Calculated properties

PBE gives a theta-Al$_{2}$O$_{3}$(001) slab (slab thickness = 16.5 Å) a mean distance to the nearest neighbour of 1.788 Å, a distance between the film's outermost nuclei of 15.44 Å and a shortest distance between two atoms of 1.719 Å. PBE predicts that tetragonal ordered Hf$_{0.75}$Ti$_{0.25}$O$_{2}$ (I$\bar{4}$2m, No. 121) has a calculated widest gap near the Fermi level of 3.424 eV and a calculated gap between filled and empty levels of 3.424 eV. LDA gives In2NAs (R3m) a density of states within about 0.4 eV of the Fermi level of 0.194 states/eV per atom. PBEsol+D3(BJ)+SOC predicts that a neutral Al interstitial (Al$_{\mathrm{i}}$) in orthorhombic Al$_{3}$PAs$_{2}$ (Imm2, No. 44) (30 atoms/cell) (remark: doubtful) has a calculated widest gap near the Fermi level of 0.502 eV. PET-OMat-S (machine-learned potential) gives orthorhombic Sn$_{8}$ZnNi (C222, No. 21) (remark: without LO-TO splitting) a top optical phonon of 175 cm-1. PBE0@PBE gives a tetragonal ordered Ca$_{2}$Si$_{0.5}$Ge$_{0.5}$(101) slab (P4/mmm, No. 123) (slab thickness = 8.2 Å) an electron affinity of 1.51 eV. PET-OMat-S+D3(BJ) (machine-learned potential) gives a neutral S-on-Se antisite (SSe) in hexagonal ordered GaSe$_{0.5}$S$_{0.5}$ (P$\bar{6}$m2, No. 187) (relative to the pure elements, supercell of 72 atoms) a defect formation energy of -0.37 eV. PBEsol gives tetragonal Al$_{2}$CuNi (P4/mmm, No. 123) an energy of formation of -0.47 eV/atom. r²SCAN predicts that a neutral Ti-on-Ta antisite (TiTa) in cubic Re$_{2}$TaTi (Fm$\bar{3}$m, No. 225) (32 atoms/cell) has a density of states within about 0.4 eV of the Fermi level of 0.546 states/eV per atom. GW (G₀W₀@PBE) predicts that orthorhombic ordered K$_{0.5}$Na$_{0.5}$Al$_{0.5}$Ga$_{0.5}$Te$_{2}$ (I222, No. 23) has a calculated band gap of 1.73 eV. PBE+D3(BJ) predicts that a neutral Te vacancy (site 1 of 4) in ZrSnTe4 (P3m1) (24-atom cell) has a mean outward shift of the defect site's first shell of neighbours of 0.308 Å and a largest shift of a host atom of 0.339 Å. PET-OMat-S (machine-learned potential) predicts that an orthorhombic ordered Mo$_{0.5}$W$_{0.5}$Si$_{2}$(100) slab (Cmmm, No. 65) (slab thickness = 6.8 Å) has a surface energy of 2.06 J/m2. PET-MAD-S 1.6 (machine-learned potential) predicts that a B2 AgMg(110) slab (slab thickness = 7.0 Å) has a surface energy of 0.98 J/m2. PBE predicts that the (110) surface of CrAu4 (I4/m) (9.2 Å film) has a work function of 5.01 eV. r²SCAN predicts that Na6ZnSe3S (P63mc) has a volume of 23.5 Å³/atom. LDA gives the (110) surface of NaLiSiH6 (F-43m) (7.5 Å film) an ionization energy of 4.52 eV. HSE06 predicts that Ti substituting for Sc in thortveitite (Sc2Si2O7) (C2/m) (1 in 10) has a calculated gap between filled and empty levels of 3.337 eV, a net spin moment of the cell of 1 μB and a largest spin moment on one atom of 0.739 μB. PBE predicts that the neutral F interstitial (F$_{\mathrm{i}}$) in trigonal ordered Ga$_{0.75}$Al$_{0.25}$N (P3m1, No. 156) (32 atoms/cell) has a largest shift of a host atom of 0.122 Å. r²SCAN gives a nanosheet of hexagonal TiSSe (P6$_{3}$mc, No. 186) (1-layer slab) an electron affinity of 5.72 eV. PBE+D3(BJ) gives a neutral missing Ga atom (VGa) (site 4 of 5) in monoclinic AlGa$_{5}$N$_{6}$ (Cm, No. 8) (36 atoms/cell) a net spin moment of the cell of 3 μB and a largest spin moment on one atom of 0.579 μB. optB88-vdW gives ZrSnS2Se2 (Pm) a density of states within about 0.2 eV of the Fermi level of 0.177 states/eV per atom. PBEsol predicts that a tetragonal Zr$_{2}$CO(110) slab (P4/mmm, No. 123) (slab thickness = 9.2 Å) has a work function of 2.78 eV. PET-OMat-S+D3(BJ) (machine-learned potential) gives a nanosheet of hexagonal InS (P6$_{3}$/mmc, No. 194) (2-layer) a cleavage energy of 0.32 J/m2. PBE gives orthorhombic ordered In$_{0.5}$Ga$_{0.5}$Sb$_{0.25}$P$_{0.75}$ (Cmm2, No. 35) a volume of 25.8 Å³/atom. PBE0@PBE gives a nanosheet of 2H-WSSe (3-layer) (remark: doubtful) an electron affinity of 4.70 eV. PBEsol predicts that orthorhombic Al$_{4}$BSb$_{2}$As$_{3}$ (Imm2, No. 44) has a volume of 23.2 Å³/atom. PBE gives a neutral missing Zr atom (VZr) in beta-ZrSi (Cmcm, No. 63) (24 atoms/cell) a mean outward shift of the defect site's first shell of neighbours of -0.055 Å and a largest shift of a host atom of 0.090 Å. HSE06@PBE predicts that tetragonal WCaO$_{4}$ has a calculated band gap of 5.84 eV. PBEsol gives a neutral missing As atom (VAs) (site 2 of 3) in monoclinic ordered In$_{0.6}$Al$_{0.4}$P$_{0.4}$As$_{0.6}$ (Cm, No. 8) (relative to the pure elements, supercell of 30 atoms) (remark: doubtful) a defect formation energy of 3.53 eV. r2SCAN+D3(BJ) gives a neutral missing S atom (VS) in a sheet of GaS (36 atoms/cell) an ionization energy of 6.05 eV. PBEsol predicts that a rhombohedral Be$_{4}$CdS$_{3}$Se$_{2}$(11$\bar{2}$0) slab (R3m, No. 160) (slab thickness = 5.4 Å) has an electron affinity of 3.88 eV. PBE gives cubic ordered InAs$_{0.25}$P$_{0.75}$ (P$\bar{4}$3m, No. 215) a calculated band gap of 0.17 eV.